DFT results

## In2CTe (R3m)
DFT-PBE results
volume: 25.4 Å³ per atom

## TiCoNiSi6 (P3m1), at 2.5 GPa
PET-MAD-S 1.6 (machine-learned potential) results
volume: 13.6 Å³ per atom